Computed values

r²SCAN on HSE06 geometries run on wurtzite aluminum nitride (space group P63mc), zirconium–carbon defect pair (ZrAl–CN), charge -1, spin 1/2, about Cs symmetry, nucleus: N with 3 Al at 1.84 to 1.88 Å and 1 Zr at 2.09 Å, 2.09 Å from the atom with the most spin, mean of 2 alike (remark: rough, as it's sensitive to the k-mesh; in a test radical the isotropic part was over 25% off the all-electron value) finished: isotropic hyperfine parameter A_iso of ¹⁴N = 5.15 MHz, dipolar hyperfine coupling T of ¹⁴N (A∥ = A_iso + 2T) = 1.43 MHz
HSE06 hybrid DFT run on BN (space group F-43m), Co on B's site, charge +1, spin 1/2, about Cs symmetry, nucleus: N with 3 B at 1.52 to 1.57 Å and 1 Co at 1.74 Å, 1.74 Å from the atom with the most spin finished: isotropic hyperfine parameter A_iso of ¹⁴N = 8.66 MHz, dipolar hyperfine coupling T of ¹⁴N (A∥ = A_iso + 2T) = 6.77 MHz, ¹⁴N NQCC = -0.76 MHz, EFG asymmetry parameter η = 0.86, atomic spin population (Voronoi partitioning) = 0.088 electrons, l = 0 projected spin population in the atom's PAW sphere = 0.004 electrons
r²SCAN on HSE06 geometries run on alpha-gallium nitride, zinc–boron defect pair (ZnGa–BGa), charge 0, spin 1/2, about C1 symmetry, nucleus: N with 4 Ga at 1.94 to 1.96 Å, 2.98 Å from the atom with the most spin (remark: in a test radical the isotropic part was over 25% off the all-electron value) finished: isotropic hyperfine parameter A_iso of ¹⁴N = 6.03 MHz, dipolar hyperfine coupling T of ¹⁴N (A∥ = A_iso + 2T) = 2.94 MHz